DFT results

| Formula | Symmetry | Functional | Remark | Result |
|---|---|---|---|---|
| ZrTaRu | No. 107 | PET-OMat-S (machine-learned potential) | - | min. optical phonon freq. at Γ (imag. as negative) 144.4 cm^-1 |
| Ti$_4$CSb$_2$P | No. 164 | DFT-HSE06 | without LO-TO splitting | highest optical phonon frequency at Γ 514 cm^-1 |
| VWP$_2$ | No. 164 | DFT-HSE06 | - | volume per atom 13.5 A^3/atom |
| HgInAsSe | No. 8 | DFT-r2SCAN | - | a 7.509 Å; length of lattice vector b 4.335 Å; unit-cell parameter c 7.555 Å; density 6.716 g/cc; avg. NN distance r$_{NN}$ 2.607 Å; average nearest-neighbor distance around As (CN = 4) 2.622 Å |